Calculated properties

| formula | symmetry | theory | remark | mixing energy relative to BaAuSn and SrAuSn in the P63/mmc structure [meV atom⁻¹] |
|---|---|---|---|---|
| Sn₄Au₄Sr₃Ba | C2/m, no. 12 | DFT-PBEsol | doubtful: the cell and its end members may not have kept one structure | -2.353 |